Calculations on cubic aluminium nitride (space group No. 216) with GGA-PBEsol (remark: doubtful: it includes the strain energy of another functional's geometry) yield an energy relative to the wurtzite structure of 22.34 meV/atom.
With PBE+D3, we obtain for hawleyite (cadmium monosulfide) an energy relative to the wurtzite structure of 0.41 meV/atom.
With GFN1-xTB (tight binding), we obtain for hexagonal GaN (gallium mononitride) (space group No. 187) an energy relative to the wurtzite structure of 588.8 meV/atom.
With r²SCAN, we obtain for zincblende indium mononitride (remark: doubtful: it includes the strain energy of another functional's geometry) an energy relative to the wurtzite structure of 12.91 meV/atom.
With LDA, we obtain for GaP (gallium monophosphide) an energy relative to the wurtzite structure of -10.39 meV/atom.
With AM05, we obtain for c-boron nitride an energy relative to the wurtzite structure of -16.48 meV/atom.
Calculations on B8 aluminum monophosphide with GFN1-xTB (tight binding) yield an energy relative to the wurtzite structure of 202.9 meV/atom.
Calculations on body-centered tetragonal zinc monoxide with rigid-ion Morse (force field) (remark: doubtful: it includes the strain energy of another functional's geometry) yield an energy relative to the wurtzite structure of 30.28 meV/atom.